MACE-MPA-0+D3(BJ) (machine-learned potential) gives As4Se3 [R-3m] a compression modulus of 54 GPa. PET-OMat-S (machine-learned potential) predicts that SrZrCu2 [P4/mmm] has a compression modulus of 56 GPa. DFT (PBEsol) gives Pb2RuCaO6 [R-3] a compression modulus of 104 GPa. PET-OMAD-S (machine-learned potential) gives Ta2Ba2O7 [C2/m] a compression modulus of 78 GPa. DFT (PBEsol) predicts that YLiS2 [P3m1] has a compression modulus of 48 GPa. HSE06 hybrid DFT gives SnPb2CaTe4 [P4/mmm] a compression modulus of 42 GPa. DFT (PBEsol) predicts that Mg3HgSTe3 [P3m1] has a compression modulus of 40 GPa. DFT (PBEsol) predicts that Al2Au4TiSc [P4/mmm] has a compression modulus of 144 GPa. PET-MAD-S 1.6 (machine-learned potential) gives SnAgCu [R-3m] a compression modulus of 79 GPa. PET-OMAD-S (machine-learned potential) gives Al2MgBa2As4 [C2/m] a compression modulus of 45 GPa. DFT (PBEsol) gives Cs3RbAg2Bi2 [Pm] a compression modulus of 14 GPa. DFT (PBEsol) gives K2Te5 [C2/m] a compression modulus of 21 GPa.